crystal, system, method, remark, electron–dopant scattering potential (rms matrix element × cell volume) for states 0.73 Å⁻¹ apart and 1.51 eV from the band edge [eV Å³]
"Re-doped InGaZnO4 (R3m, 11.1% of Zn sites substituted, 1.4×10²¹ cm⁻³)", "layer-segregated Ga–Zn crystal, periodic neutral dopants, host r2SCAN lattice, Wyckoff site symmetry 1, SOC off", LAK on r2SCAN geometries, "not checked against measurements; another form is close in energy, and other methods may prefer it", 20